{"formula": "chalcopyrite MgGeSb2", "xc": "r2SCAN+rVV10", "calculated volume deformation potential of the minimum direct band gap [eV]": -5.13, "bulk modulus [GPa]": 46.3}
{"formula": "PbCuAsO4", "sg": "P-1", "xc": "r²SCAN", "calculated volume deformation potential of the minimum direct band gap [eV]": -2.03, "bulk modulus [GPa]": 24.1}
{"formula": "ordered GaSb0.75As0.25", "sg": "I-42m", "xc": "r2SCAN+rVV10", "calculated volume deformation potential of the minimum direct band gap [eV]": -6.61, "bulk modulus [GPa]": 59.9}
{"formula": "TmMoO4Cl", "sg": "C2/m", "xc": "r²SCAN", "remark": "4f levels left out", "calculated volume deformation potential of the minimum direct band gap [eV]": -0.69, "bulk modulus [GPa]": 82.8}
{"formula": "BaSrMgAs2", "sg": "Cmc21", "xc": "r2SCAN+rVV10", "calculated volume deformation potential of the minimum direct band gap [eV]": -3.54, "bulk modulus [GPa]": 38.6}
{"formula": "Pr3TaO7", "sg": "Cmcm", "xc": "r²SCAN", "remark": "4f levels left out", "calculated volume deformation potential of the minimum direct band gap [eV]": 2.79, "bulk modulus [GPa]": 132}
{"formula": "ordered Sn0.5Ge0.5Se", "sg": "Pmn21", "xc": "r2SCAN+rVV10", "calculated volume deformation potential of the minimum direct band gap [eV]": 2.08, "bulk modulus [GPa]": 27.7}
{"formula": "MoO2(TeO3)", "sg": "P21/c", "xc": "r2SCAN+rVV10", "calculated volume deformation potential of the minimum direct band gap [eV]": 6.38, "bulk modulus [GPa]": 35.9}